Calculated properties

formula & symmetry & functional & d_avg (Mn site to first-shell neighbours) [angstrom] \\
\hline
Ga2Mn7O6 & C2/m, no. 12 & r²SCAN & 2.051 \\